r2SCAN+rVV10 predicts that TiNF in Pmmn has a layer spacing in the crystal of 5.69 Å and a shortest contact between layers of 2.85 Å.
r2SCAN+U+rVV10 gives FeScO2Br2 in Pmm2 a layer spacing in the crystal of 8.51 Å and a shortest contact between layers of 3.87 Å.
r2SCAN+rVV10 gives Mo1 Te4 V1 in Cm, #8 a layer spacing in the crystal of 6.67 Å and a shortest contact between layers of 3.73 Å.
r2SCAN+rVV10 predicts that Mo1 S6 V2 in C2/m, #12 has a layer spacing in the crystal of 6.01 Å and a shortest contact between layers of 3.43 Å.